r²SCAN predicts that rhombohedral La2ScAlO6 (R-3, #148) (remark: doubtful) has a hole mass (harmonic mean over directions) of 1.068 m_e. r2SCAN-L gives MgHgTe2 (C2/m) a formation energy of -0.46 eV/atom. HSE06 gives orthorhombic WMoN (Imma, #74) a calculated band gap of 0.00 eV. mBEEF predicts that LuInGa2N4 (P3m1) has a hole mass (harmonic mean over directions) of 0.706 m_e. r²SCAN gives rhombohedral CaPdBi2O6 (R3, #146) (lattice parameters set to SrPdBi2O6 values) a static dielectric constant of 28.0. PBEsol predicts that monoclinic V2Cu (P21/m, #11) has an elastic Debye temperature of 408.1 K. PBEsol gives hexagonal tungsten diarsenide (WAs2) (P-6m2, #187) a lowest optical phonon at the zone centre (negative if imaginary) of 180.0 cm⁻¹. r²SCAN gives Sc3InBi2O4 (Amm2) a density of states within about 0.4 eV of the Fermi level of 0.135 states/eV per atom and a highest zone-centre vibration of the computed cell of 674.7 cm⁻¹.